Calculated properties

Compound, System, Functional, Remark, Common logarithm of the forward-reaction rate coefficient in s⁻¹ at 250 °C
amorphous HfO2 with 6.7 OH per 100 Å² of surface, "reaction C4H7O2* + H* → C3H8 + CO2* at a full inhibitor layer of butanoic acid (bound by nPrCOOH + OH* → C4H7O2* + H2O; 5.0 per nm²), in-plane cell area 1.19 nm²", transition-state theory on HSE06-D3(BJ)//r²SCAN+rVV10, r2SCAN+rVV10 missed its lab check on layers' densities and losses; one patch of a glass that a learned potential made; with estimated vibrations, -18.3